Calculated properties

With DD-PBE0 on HSE06 geometries, we obtain for a La-on-Zr substitution neighboring H at an interstitial site (La_Zr–Hᵢ) in monoclinic ZrO₂ (charge +1, spin 1/2, about C1 symmetry, nucleus: Zr with 7 O at 2.01 to 2.37 Å, 2.13 Å from the atom with the most spin) (remark: a lower, rearranged state exists; the isotropic part is numerically unsure by about 3 MHz; the isotropic part lacks core polarization) an isotropic component of the ⁹¹Zr hyperfine tensor of 13.9 MHz.